Computed values

Formula  Symmetry  Functional  Remark  Result
Y3Ag4ScS8  R-3m  r²SCAN+rVV10  -  ∂E_g/∂p -29.5 meV/GPa; calculated change in band gap per unit volumetric strain 2.18 eV; inverse volume compressibility 73.9 GPa
V4OF11  P1  r²SCAN+U  -  ∂E_g/∂p -28.9 meV/GPa; calculated change in band gap per unit volumetric strain 0.70 eV; volume scaling exponent of the magnetic moment 0.04; inverse volume compressibility 24.1 GPa
Na6Be8O11  P-1  r²SCAN  -  ∂E_g/∂p 67.0 meV/GPa; calculated change in band gap per unit volumetric strain -4.59 eV; calculated rate of change of the minimum vertical gap with the natural logarithm of volume -4.73 eV; inverse volume compressibility 68.5 GPa
Sr2CrO5  C2/m  r²SCAN  -  ∂E_g/∂p -116 meV/GPa; calculated change in band gap per unit volumetric strain 3.79 eV; calculated rate of change of the minimum vertical gap with the natural logarithm of volume 3.29 eV; inverse volume compressibility 32.6 GPa
peretaite (CaSb4O4(SO4)2(OH)2·2H2O)  -  r²SCAN+rVV10  -  ∂E_g/∂p 31.5 meV/GPa; calculated change in band gap per unit volumetric strain -1.41 eV; calculated rate of change of the minimum vertical gap with the natural logarithm of volume -1.69 eV; inverse volume compressibility 44.7 GPa
RbAlSiO4  Pna21  r²SCAN  -  ∂E_g/∂p 111 meV/GPa; calculated change in band gap per unit volumetric strain -5.21 eV; calculated rate of change of the minimum vertical gap with the natural logarithm of volume -5.21 eV; inverse volume compressibility 46.8 GPa
Sr3Te2S  P-3m1  r²SCAN+rVV10  -  ∂E_g/∂p -66.4 meV/GPa; calculated change in band gap per unit volumetric strain 2.74 eV; calculated rate of change of the minimum vertical gap with the natural logarithm of volume 2.04 eV; inverse volume compressibility 41.2 GPa
ordered Ba0.5Ca0.5S  R-3m  r²SCAN+rVV10  -  ∂E_g/∂p -41.1 meV/GPa; calculated change in band gap per unit volumetric strain 2.18 eV; calculated rate of change of the minimum vertical gap with the natural logarithm of volume 2.08 eV; inverse volume compressibility 53.2 GPa
C4H7I2NS2  Cc  r²SCAN+rVV10  -  ∂E_g/∂p 44.9 meV/GPa; calculated change in band gap per unit volumetric strain -0.53 eV; calculated rate of change of the minimum vertical gap with the natural logarithm of volume -0.04 eV; inverse volume compressibility 11.7 GPa
Mn2Fe3Ti(PO4)6  P1  r²SCAN+U  -  ∂E_g/∂p 13.8 meV/GPa; calculated change in band gap per unit volumetric strain -1.78 eV; calculated rate of change of the minimum vertical gap with the natural logarithm of volume -1.56 eV; volume scaling exponent of the magnetic moment 0.15; inverse volume compressibility 129 GPa
Nd2MoO6  I41/acd  r²SCAN  4f levels left out  ∂E_g/∂p -47.0 meV/GPa; calculated change in band gap per unit volumetric strain 5.31 eV; calculated rate of change of the minimum vertical gap with the natural logarithm of volume 4.85 eV; inverse volume compressibility 113 GPa
CaBr2·6H2O  P321  r²SCAN+rVV10  -  ∂E_g/∂p 93.2 meV/GPa; calculated change in band gap per unit volumetric strain -2.37 eV; calculated rate of change of the minimum vertical gap with the natural logarithm of volume -2.37 eV; inverse volume compressibility 25.4 GPa
La2OS2  P21/c  r²SCAN  -  ∂E_g/∂p -14.3 meV/GPa; calculated change in band gap per unit volumetric strain 1.15 eV; calculated rate of change of the minimum vertical gap with the natural logarithm of volume 0.73 eV; inverse volume compressibility 80.6 GPa
Sr2SmCu2TaO8  P4/mmm  r²SCAN  4f levels left out; 4f moments left out  ∂E_g/∂p 7.2 meV/GPa; calculated change in band gap per unit volumetric strain -1.03 eV; calculated rate of change of the minimum vertical gap with the natural logarithm of volume 0.45 eV; volume scaling exponent of the magnetic moment 0.32; inverse volume compressibility 143 GPa
ordered CaSe0.25S0.75  P2/c  r²SCAN  -  ∂E_g/∂p -39.0 meV/GPa; calculated change in band gap per unit volumetric strain 2.29 eV; calculated rate of change of the minimum vertical gap with the natural logarithm of volume 2.29 eV; inverse volume compressibility 58.8 GPa
double perovskite Sr2YbSbO6  -  r²SCAN  -  ∂E_g/∂p 8.1 meV/GPa; calculated change in band gap per unit volumetric strain -1.21 eV; calculated rate of change of the minimum vertical gap with the natural logarithm of volume -1.17 eV; volume scaling exponent of the magnetic moment 0.02; inverse volume compressibility 149 GPa